First-principles data

formula & symmetry & theory & maximum local magnetic moment [μ_B] & saturation magnetisation μ_0M_s [T] & E(lowest non-FM order) − E(FM) [meV per magnetic atom] \\
\hline
delafossite FeAgO$_{2}$ & R-3m, No. 166 & r2SCAN+U+rVV10 & 4.00 & 0.00 & -12 \\
cubic Y$_{2}$EuO$_{4}$ & Fd-3m, No. 227 & r²SCAN & 6.59 & 0.00 & -3 \\